Computed values

[RPBE//rev-vdW-DF2] reaction HI* → H* + I* on Ir(111) precovered with 3.1 acac per nm², 1.61 nm² cell, acac: acetylacetonate (remark: the layer has a lower arrangement that the search missed; the barrier may be far too high, as the path may not begin at the reactant's lowest pose; the layer rearranges into a higher form than its reference, and a lower one may exist; the search may have missed a lower arrangement of the layer; the saddle is mainly another motion than the bond's breaking; the reactant is unbound in this method, so this means little): reaction barrier measured from the adsorbed reactant = 1.69 eV
[r2SCAN+rVV10//rev-vdW-DF2] *N2O → *N2 + *O on Ru(0001) predosed with chlorine to 5.9 atoms nm⁻², 1.02 nm² cell (remark: the same calculation in rev-vdW-DF2 missed its lab check on clean surfaces' barriers; the saddle is mainly another motion than the bond's breaking): reaction barrier measured from the adsorbed reactant = 0.85 eV, E_a,rev (from separately adsorbed products) = 3.96 eV, E_TS − E(gas-phase reactant) = 0.05 eV, ΔΔE_TS (covered − clean, each vs. gas phase) = 1.49 eV
[r2SCAN+rVV10//rev-vdW-DF2] elementary step H2O2* → OOH* + H* on Rh(111) precovered with 1.9 cyclopentadienyl groups per nm², 1.57 nm² cell (remark: the same calculation in rev-vdW-DF2 missed its lab check on clean surfaces' barriers; the slab's lower magnetic state isn't used; a reactant or product has no intact minimum; further bonds break past the saddle): reaction barrier measured from the adsorbed reactant = 0.58 eV
[r2SCAN+rVV10//rev-vdW-DF2] the reaction HF* → F* + H* on Ru/Si-terminated CsCl-type RuSi(110) precovered with 14.4 F per nm², 0.97 nm² cell (remark: the same calculation in rev-vdW-DF2 missed its lab check on clean surfaces' barriers; the surface itself rearranges; the layer rearranges into a lower form than its reference; an adsorbed state may be short-lived; the layer has a lower arrangement that the search missed; counts from the reactant's rearranged layer; the search may have missed a lower arrangement of the layer; may include a further rebuilding of the surface; the layer is metastable): reaction barrier measured from the adsorbed reactant = 1.56 eV
[r2SCAN+rVV10//rev-vdW-DF2] the reaction CH3CH(CH2)NC(CH3)NC(CH3)CH3* → CH3C(CH3)NC(CH3)NCH(CH2)CH2* + H* on Al-terminated NiAl(100) (remark: the same calculation in rev-vdW-DF2 missed its lab check): reaction barrier measured from the adsorbed reactant = 1.18 eV
[rev-vdW-DF2] reaction MoCp(CO)2(NO)* → MoCp(CO)2* + NO* on Mo(110) precovered with 11.4 O per nm², 1.75 nm² cell (remark: this method missed its lab check on clean surfaces' barriers; the layer rearranges into a higher form than its reference, and a lower one may exist; the layer has a lower arrangement that the search missed): reaction barrier measured from the adsorbed reactant = 0.90 eV
[RPBE//rev-vdW-DF2] reaction Cu(hfac)(cod)* → Cu(hfac)* + cod* on Al-terminated θ-CuAl2(001) precovered with 21.9 Cu per nm², 1.83 nm² cell, cod: 1,5-cyclooctadiene, hfac: hexafluoroacetylacetonate (remark: the surface itself rearranges; the layer rearranges into a lower form than its reference; an adsorbed state may be short-lived; it may split as it lands; the barrier may be far too high, as the path may not begin at the reactant's lowest pose; counts from the reactant's rearranged layer; the top may be too high, as its layer is in a higher form than the reactant's; the layer is metastable; only an estimate, as no saddle converged; the reactant is unbound in this method, so this means little): reaction barrier measured from the adsorbed reactant = 0.41 eV
[RPBE//rev-vdW-DF2] reaction Si2Cl6* → 2 SiCl3* on Si-terminated CoSi2(111) precovered with 1.3 iPr-amd per nm², 1.49 nm² cell, iPr-amd: N,N'-diisopropylacetamidinate (remark: only an estimate, as no saddle converged; the reactant is unbound in this method, so this means little): reaction barrier measured from the adsorbed reactant = 3.39 eV
[r2SCAN+rVV10//rev-vdW-DF2] the reaction Al(CH3)3* → Al(CH3)2* + CH3* on Al-terminated RuAl(100) precovered with 1.2 (EtCp) per nm², 1.61 nm² cell (remark: the same calculation in rev-vdW-DF2 missed its lab check on clean surfaces' barriers; the barrier may be too high, as the path starts above the reactants' lowest state; the saddle has no imaginary mode on a rigid slab; the layer rearranges into a higher form than its reference, and a lower one may exist; the search may have missed a lower arrangement of the layer): reaction barrier measured from the adsorbed reactant = 0.73 eV, E_TS − E(gas-phase reactant) = -0.73 eV
[r2SCAN+rVV10//rev-vdW-DF2] reaction Ni(CH2CHCH2)(Cp)* → Ni(CH2CHCH)(Cp)* + H* on Ni/Si-terminated NiSi(111) precovered with 5.2 Cl per nm², 1.16 nm² cell (remark: the same calculation in rev-vdW-DF2 missed its lab check on clean surfaces' barriers; the layer rearranges into a higher form than its reference, and a lower one may exist; the search may have missed a lower arrangement of the layer; the barrier may be too low, as DFT didn't follow the whole path): reaction barrier measured from the adsorbed reactant = 0.61 eV
[optB88-vdW//rev-vdW-DF2] the reaction AlH(acac)* → AlH* + acac* on Al-terminated Ni2Al3(10-11), acac: acetylacetonate (remark: the same calculation in rev-vdW-DF2 missed its lab check): reaction barrier measured from the adsorbed reactant = 1.05 eV
[rev-vdW-DF2] reaction Si3H8* → SiH3SiHSiH3* + H* on Si-terminated IrSi(011) (axes b < a < c) precovered with 2.5 CH2CHCH2 per nm², 1.57 nm² cell (remark: this method missed its lab check on clean surfaces' barriers; it may split as it lands; the layer rearranges into a higher form than its reference, and a lower one may exist): reaction barrier measured from the adsorbed reactant = 0.83 eV
[rev-vdW-DF2] the reaction Hf(NH2)I3* → Hf(NH2)I2* + I* on Hf/N-terminated HfN(100) (remark: this method missed its lab check): reaction barrier measured from the adsorbed reactant = 0.67 eV